Calculated properties

ordered In$_{0.2}$Ga$_{0.4}$Al$_{0.4}$N [Imm2] by HSE06 hybrid DFT => calculated widest gap near the Fermi level 3.025 eV, calculated gap between filled and empty levels 3.025 eV
epsilon-FeSi, Na on the Fe site, on 1 of 16 sublattice sites by PBEsol+DMFT => largest lasting moment of a d shell in the paramagnet 0.694 μB, largest instantaneous moment of a d shell 1.783 μB
Al$_9$Ni$_2$Sr [P6/mmm], neutral Al vacancy (10-fold site), 24-atom cell, chemical potentials of the pure elements by PET-OMat-S (machine-learned potential) => defect formation energy 1.1 eV
O$_5$Sr$_2$Ti$_2$ [P4/mmm] by WC => density of states within about 0.4 eV of the Fermi level 0.357 states/eV per atom
Fe$_2$Ir [Cmcm] by r2SCAN meta-GGA (remark: not the ground state; doubtful) => net moment 1.9 μB per atom
Bi$_4$Sc$_5$Sn(001) surface [I4/m], film thickness 8.9 Å by r2SCAN+D3(BJ)+SOC => calculated band gap 0.0 eV
As$_2$CuK$_2$Rb$_3$ [R-3m] by optB88-vdW (remark: doubtful) => hole mass (harmonic mean over directions) 1.310 m_e
Cd$_3$S$_4$Se$_2$Zn$_3$ [P1] by HSE06 hybrid DFT => calculated band gap 2.2 eV
ordered Sn$_{0.25}$Ge$_{0.75}$Te [Pm], neutral Sn on the Te site (site 4 of 4), 32 atoms per supercell by rev-vdW-DF2 => calculated gap between filled and empty levels 0.000 eV
Co$_4$PdSc$_5$(110) surface [P4/mmm], film thickness 6.5 Å by DFT (PBEsol) => work function 4.0 eV
InSn$_2$, film, in (001) orientation,, ca. 7 Å thick, outermost tin exchanged for antimony by vdW-DF3-opt1 => calculated band gap 0.0 eV
Al$_4$As$_5$In$_3$P$_2$ [Cm] by DFT-LDA (remark: doubtful: it includes the strain energy of another functional's geometry) => energy of formation -0.4 eV per atom